| formula | space group | system | theory | remark | result |
|---|---|---|---|---|---|
| 3C-SiC | F-43m | Er on Si's site, charge -1, no free-carrier scattering, 1e20 defects/cm³ | r2SCAN + T-matrix and Boltzmann transport | this method missed its lab check on dopants that give free carriers; the defect's scattering is probably a little low | lattice thermal conductivity (LTC) at T = 200 K 202 W/m-K; lattice thermal conductivity (LTC) at T = 400 K 143 W/m-K; lattice thermal conductivity (LTC) at T = 600 K 109 W/m-K |
| gaseous NiCl2(OMe2) | - | name: dichloro(dimethyl ether)nickel | ωB97M-V//ωB97X-D3(BJ) | - | E_anion(relaxed, weakly bound fragments) − E_anion(neutral geometry) -0.27 eV |
| F-terminated m-HfO₂(1̄11) (18.3 F nm⁻²) | - | surface Hf atom (bonded to 5 F and 3 O; 2.0 Å below the adsorbate-free surface's top heavy atom) beside intact adsorbed acetylacetone (enol), θ = 0.76 nm⁻² | r2SCAN+rVV10 | the surface is metastable, as it has a lower form; a bond of the surface opens | Hf-F bond length (min) 1.93 angstrom; distance from Hf to its farthest bonded F neighbor 2.58 angstrom; Hf-O bond length (min) 2.01 angstrom; distance from Hf to its farthest bonded O neighbor 2.12 angstrom |
| adsorbate-free W(110) | - | Si atom (in SiH; bonded to H, and to 3 W of the surface) of reacted SiH4 (split into SiH3 (on W) and H (on W)), θ = 0.88 nm⁻² | r2SCAN on r2SCAN+rVV10 geometries | other products may be lower | ground-state partial charge on Si from Bader analysis 1.04 e; QTAIM charge of Si in the presence of the core hole, including the hole's charge 0.11 e; extra electrons in the adsorbate's Bader volumes with the core hole relative to the ground state (overestimate of charge transfer) 1.58 |
| Ge_Ga at the 180° domain wall parallel to (101̄0) in hexagonal wurtzite GaN | - | zigzag IDB* wall, defect charge q = +1, A_wall = 99 Å² per defect | r2SCAN on r2SCAN+rVV10 geometries | not checked against measurements; uncorrected for its images' field, which can attract the wall | binding energy between defect and domain wall, E_b > 0 for attraction 0.105 eV; abs(ΔE) between the two domains 0.000 eV |
| a-InGaZnO (In:Ga:Zn = 1:1:4) | - | Zn atom (bonded to 4 O and 1 H; to 4 O without the defect; 1.70 Å from the defect) at an O vacancy holding one H (charge -1; as H on metal; the missing O was bonded to 4 Zn; nearest metals Zn at 1.5 Å, Zn at 1.7 Å, In at 2.1 Å, Zn at 2.7 Å and Zn at 3.3 Å) | r2SCAN | such values missed their lab check; a learned potential made the glass; it may ionize in a larger cell; metals trap two of the electrons, and in HSE06 such forms are almost never as stable as charge +1 | QCC C_Q for Zn-67 8.4 MHz; electric-field-gradient (EFG) asymmetry η 0.66 |
| a free-standing (011) film of 8 cation layers cut from polar orthorhombic (Pca21) Hf0.5Zr0.5O2 | - | polar axis c, Hf and Zr in alternate planes, 1×2 cell, with 1 × (OH⁻ added on the positive face and H⁺ added on the negative face) per 75 Å² cell | r2SCAN+rVV10 | not checked against measurements | ⟨d_bond⟩ in cation layer 1 from the P+ face 2.100 angstrom; ⟨d_bond⟩ in cation layer 2 from the P+ face 2.144 angstrom; ⟨d_bond⟩ in cation layer 3 from the P+ face 2.122 angstrom; ⟨d_bond⟩ in cation layer 4 from the P+ face 2.134 angstrom; ⟨d_bond⟩ in cation layer 5 from the P+ face 2.129 angstrom; ⟨d_bond⟩ in cation layer 6 from the P+ face 2.132 angstrom |
| Si(001)-(2×1):H surface, apart from the reacting sites | - | reaction H2S(g) → SH* + H* (dissociative adsorption) at the two atoms of one dimer (bare Si and bare Si), 2.36 nm² slab cell | RPBE//r2SCAN+rVV10 | not checked against measurements | E_ads before reaction (negative = bound) -0.30 eV; reaction energy ΔE, separated reactants → product -2.18 eV |
| the gas-phase dissociative ionization e⁻ + NbO(NH2) → NbO + NH2⁺ + 2 e⁻ | - | - | r2SCAN-D4//ωB97X-D3(BJ) | not checked against measurements | thermodynamic threshold (T = 0 K) 14.64 eV |
| bare Ru(0001) | - | reaction HfCl4 → HfCl3* + Cl* at a full inhibitor layer of CF3COOH (bound by CF3COOH → C2O2F3* + ½ H2; 6.3 per nm²), 1.57 nm² cell | r2SCAN+rVV10 | the inhibitors move aside, over an unknown barrier | Hf–Cl distance between the reacting atoms in the transition state 2.79 angstrom; Cl–Ru distance between the reacting atoms in the transition state 3.92 angstrom |
| amorphous SiO2 with 4.1 OH per nm² | - | Si atom (in C7H8OSi; bonded to O and C, and to 2 O of the surface) of the adsorbed product of the step O-H* + O-SiPh(OMe)2* → (O)2SiPh(OMe)* + MeOH (earlier: SiPh(OMe)3 binds at O-H and loses OMe as MeOH), coverage 0.69 per nm² | PBEsol ΔSCF on r2SCAN+rVV10 geometries | not checked against measurements; one small patch, and a learned potential made the glass; the surface is metastable, as it has a lower form; the product may have lower forms | core-level Si 2p3/2 binding-energy shift (relative to Si bonded to 3 O and C in gaseous SiPh(OMe)3) 0.89 eV |
| gas-phase reaction SiCl3(OMe) → SiHCl3 + HCHO | - | - | transition-state theory on ωB97M(2)//PBE0-D3(BJ) | not checked against measurements | log10 of the first-order rate coefficient at the high-pressure limit, in s⁻¹, at 200 °C -25.5; log10 of the first-order rate coefficient at the high-pressure limit, in s⁻¹, at 300 °C -18.8; log10 of the first-order rate coefficient at the high-pressure limit, in s⁻¹, at 400 °C -14.1 |
| PhSH adsorbed on bare Mo(110) | - | associative (non-dissociative) adsorption at 0.89 nm⁻² | r2SCAN+rVV10 | at best metastable, as a reacted form is lower in r2SCAN+rVV10 | closest bonding distance of adsorbate C to surface Mo 2.19 angstrom; closest bonding distance of adsorbate S to surface Mo 2.43 angstrom; largest C-C bond length change upon adsorption 0.077 angstrom; largest change in sulfur-hydrogen bond length on adsorption 0.043 angstrom; largest change in carbon-hydrogen bond length on adsorption 0.021 angstrom |
| Cl at the Σ13 (510)[001] symmetric tilt grain boundary in fcc Cu | - | one solute atom per 0.98 nm² | PBEsol | only its sign in r2SCAN was checked against measurements | Rice-Wang ΔW_sep per solute, no solute migration to a better surface site after cleavage (< 0 embrittling) -2.64 eV |
| In₄AsP₃ | P4̄3m, no. 215 | interstitial aluminum atom, chemically ordered alloy | DD-RSH-CAM + a hydrogenic model with r2SCAN's band mass | a lower state may be missing; this method missed its lab check | (0/1+) level relative to the valence band maximum 1.18 eV; (0/1+) level's depth below the conduction band minimum 0.00 eV |
| Ti₂CN | I4₁/amd, no. 141 | ruthenium diffusion via vacancies, ordered-alloy cell, substitutional defect at Ti as a complex with a Ti monovacancy | optB86b-vdW on r2SCAN geometries | not checked against measurements | E_b(solute–vacancy), with E_b > 0 for attraction 0.29 eV |